Cu2ZnSiSe4 [Pmn21] by DFT-HSE06 → net magnetic moment 0.00 μB/atom
α-lithium aluminium oxide [R-3m] by DFT-r2SCAN → shear modulus 115 GPa, Young's modulus 278 GPa
Sc2Mg2Ru [I4/mmm] by DFT-r2SCAN → shear modulus 38 GPa, Young's modulus 96 GPa
La3TlO (1 1 0) [Pm-3m] by r2SCAN+rVV10 → surface energy 1.27 J/m2
ilmenite sodium metaantimonate [R-3] by r2SCAN+rVV10 → calculated band gap 3.62 eV; vs measured: band gap = 3.6 eV (ilmenite)
BiTi7Si8O28 [C2] by DFT-HSE06 → density 4.08 g/cm³, energy above competing phases 85 meV/atom
Sc4ZrN5 [I4/mmm] by DFT-r2SCAN → volume 11.5 Å³/atom
Na2Y(CO3)F3 [Pbca] by DFT-HSE06 → calculated band gap 7.47 eV
AuInBi [R-3m] by r2SCAN+rVV10 → density 11.15 g/cm³, energy above competing phases 38 meV/atom, cohesive energy 3.14 eV/atom, states at Fermi level 0.34 per eV per atom
CuGaTeS [Cc] by r2SCAN+rVV10 → formation energy -0.48 eV/atom
Y2(SO4)3 (diyttrium trisulfate) [R-3c] by DD-r2SCANH with spin-orbit coupling → calculated band gap 10.52 eV
AgMg2AlTe4 [I-42m], interstitial F by the study of a defect (r2SCAN+rVV10, against HSE06's band edges) → defect's formation energy in mid-gap, under the growth that favours it 0.88 eV, interstitial's formation energy in mid-gap, from its element -3.94 eV
Tm7TiTa8C16 [P-1] by DFT-r2SCAN → density 11.94 g/cm³, energy above competing phases 17 meV/atom, states at Fermi level 0.14 per eV per atom
Cs3P2I9 [P-3m1] by r2SCAN+rVV10 → density 4.76 g/cm³, energy above competing phases 6 meV/atom, cohesive energy 2.45 eV/atom
KTeF5 [Pbcm] by r2SCAN+rVV10 → formation energy -2.61 eV/atom
Zn2Sb2O7 [C2/c] by DFT-r2SCAN → density 5.18 g/cm³, energy above competing phases 177 meV/atom, cohesive energy 3.97 eV/atom